Task: estimate the PBEsol+DMFT result for Vac(Mo)^× in Mo3S3Br in R-3, rhombohedral (calculated in a cell of 28 atoms).
Answer: maximum PM-phase persistent d-shell moment 0.206 Bohr magnetons and largest unscreened (instantaneous) d-shell local moment 1.758 Bohr magnetons

Task: estimate the WC result for IrAl3 in P6_3/mmc, hexagonal.
Answer: density of electronic states g(E) within roughly 0.4 eV on either side of the Fermi level 0.227 states/eV per atom

Q: What does DFT-r2SCAN give for cubic dizirconium carbide?
A: The cell volume per atom is 17 Å³ per atom.

Task: estimate the r²SCAN+D3(BJ) result for Se(i)^× in BiSb5Se3Te6 in P3m1, trigonal (calculated in a cell of 45 atoms).
Answer: maximum host-atom displacement 0.808 angstrom

Q: What does PET-OMat-S (machine-learned potential) give for Cd(In) (site 3 of 3) in In6NPAs4 in C2, monoclinic (1 of 24 replaced)?
A: The energy of substitution is 0.6 eV.

Q: What does DFT-r2SCAN give for a (110)-oriented Ni3AgAl4 surface in P4/mmm, tetragonal (4.1 Å thick layer)?
A: The ⟨d_NN⟩ is 2.472 angstrom, the z_max − z_min of the slab's atomic positions is 2.245 angstrom and the minimum interatomic distance is 2.390 angstrom.

Task: estimate the DFT-HSE06 result for a (100)-oriented CoTi2Ge2 surface in P4/mbm, tetragonal (9.1 Å thick layer).
Answer: vacuum work function 4.0 eV

Task: estimate the DFT-r2SCAN result for a (110)-oriented Hf5Mn4Ru surface in P4/mmm, tetragonal (8.9 Å thick layer).
Answer: surface energy γ 1.7 J/m²

Q: What does WC give for Vac(Au)^× in SrAuSi in P3m1, trigonal (54-atom supercell, referenced to the pure elements) (remark: doubtful: it includes the strain energy of another functional's geometry)?
A: The formation energy E_f is 2.4 eV.

Q: What does DFT-r2SCAN give for Ga(In) (site 1 of 2) in KInCl3 in R3, rhombohedral (1 of 8 replaced)?
A: The unit-cell edge length a is 7.547 angstrom, the lattice constant c is 18.99 angstrom, the average distance from the impurity site to the 6 nearest atoms is 3.001 angstrom and the change in average atomic volume is -1.474 %.

Task: estimate the HSE12s result for Vac(Al)^× (14-fold site) in Rh2NiAl3 in P4/mmm, tetragonal (calculated in a cell of 24 atoms).
Answer: density of electronic states g(E) within roughly 0.4 eV on either side of the Fermi level 0.221 states/eV per atom

Q: What does DFT-HSE06 give for Cd3O2Cl2 in P2_1/c, monoclinic?
A: The calculated direct band gap is 2.796 eV.